* In3Al2P4As (C2): PBEsol CBM effective mass 0.10 m0
* ScIn3GaN5 (No. 44): r2SCAN CBM effective mass 0.13 m0
* SnO2 (tin(IV) oxide) (No. 194): PBEsol CBM effective mass 0.25 m0; vs experiment: SnO2 (P42/mnm): electron mass 0.3 m_e (density-of-states)
* In4AlP2Sb3 (No. 5): r2SCAN CBM effective mass 0.05 m0
* Lu4SO7 (No. 8): r2SCAN CBM effective mass 1.79 m0
* Mo2STe3 (No. 31): mTASK CBM effective mass 0.68 m0
* kermesite (antimony oxysulfide), 2D sheet, thickness of 2 layers: r2SCAN CBM effective mass 1.15 m0
* Mo2SeTe3 (Cm), sheet, 2 layers: rVV10 CBM effective mass 0.75 m0
* Li4SnPbS4Se2 (No. 8): PBEsol+D3 CBM effective mass 0.71 m0
* MgVI4 (No. 10): r²SCAN+D3(BJ) (remark: doubtful) CBM effective mass 1.25 m0
* K2H2SeS (No. 1): PBEsol CBM effective mass 0.48 m0
* Mn2Ti3O8 (C2/m): r2SCAN (remark: not the ground state) CBM effective mass 1.39 m0
* PdGeS2Te (C2/m): rev-vdW-DF2 CBM effective mass 0.64 m0
* ScTl5S4 (No. 12), 2D sheet, thickness of 2 layers: rVV10 CBM effective mass 0.36 m0
* RbSr2TaO5 (No. 71): r²SCAN+rVV10 CBM effective mass 1.45 m0
* Bi2Sb2S2Te3Se (No. 8): rev-vdW-DF2 CBM effective mass 0.23 m0
* SnSi3O8 (P3m1): MS2 CBM effective mass 0.81 m0
* PbTiO3 (P21/m): HSE06+D3 CBM effective mass 0.73 m0
* Sc2InAl2N5 (Imm2): optPBE-vdW CBM effective mass 0.45 m0
* Ag4Cl2IBr (No. 82): HSE12s CBM effective mass 0.30 m0
* Cd5SSeTe3 (No. 8): PBEsol CBM effective mass 0.05 m0
* Be2Mg5ZnS8 (No. 5): PBEsol (remark: doubtful: it relaxed to a cell whose proportions differ from the given one's by over 8%) CBM effective mass 0.46 m0
* Y16Sc3Al5O36 (P1): LDA CBM effective mass 0.61 m0
* TiPtO4 (No. 109): r2SCAN CBM effective mass 0.96 m0